lithium tantalum niobium oxide (Li2TaNbO6) (space group R-3) was studied in DFT (PBE), where its m_e* equals 0.63 m_e.

Within DFT (PBEsol), MgGe2ZnO4 (space group P3m1) is found to have a m_e* of 0.53 m_e.

Within DFT (r2SCAN), tantalum niobium vanadium oxide (TaNb2VO10) (space group Pm) (at 3 gigapascals) (remark: doubtful) is found to have a m_e* of 1.44 m_e.

alpha-alane (AlH3) (uniaxial [0001] strain of -2%) was studied in DFT (LDA), where its m_e* equals 0.32 m_e.

hafnium tin oxide (HfSn3O8) (space group P-42m) was studied in revPBE, where its m_e* equals 0.22 m_e.

Within DFT (r2SCAN), strontium scandium hafnium oxide (SrSc2HfO6) (space group Pmc2_1) is found to have a m_e* of 1.37 m_e.

Within DFT (PBE), Li6PAs (space group P-6m2) (+3% biaxial strain in the (10-10) plane) is found to have a m_e* of 0.31 m_e.

nickel(II) fluoride (space group P4_2/mnm) (lattice parameters set to MnF2 values) was studied in DFT (PBE), where its m_e* equals 2.27 m_e.

Mg2HfGeO6 (space group R3) was studied in DFT (PBE), where its m_e* equals 0.48 m_e.

Al3As2Sb (space group P3m1) (biaxially strained by -1% in the (0001) plane) was studied in DFT (PBEsol), where its m_e* equals 0.20 m_e.

A sheet of BaIn2Te4 was studied in GLLB-SC, where its m_e* equals 0.32 m_e.

Within GFN1-xTB (tight binding), GeSi15 (space group P3m1) (+3.6% shear strain between [0001] and [11-20]) (remark: doubtful: the gap is so narrow that the bands may be inverted) is found to have a m_e* of 0.33 m_e.

Within DFT (PBEsol), thortveitite-type indium germanate (uniaxial [001] strain of -2.4%) is found to have a m_e* of 0.24 m_e.

nitratine (sodium nitrate) (space group R-3c) (shear strain of +2.25% between the [0001] and [11-20] directions) was studied in GLLB-SC, where its m_e* equals 4.45 m_e.

Within DFT (PBE), Ga3AlAs4 (space group P3m1) (at 4 GPa) is found to have a m_e* of 0.06 m_e.

scandium lutetium aluminum oxide (Sc2LuAlO6) (space group R3) was studied in DFT (PBE) (remark: doubtful), where its m_e* equals 2.79 m_e.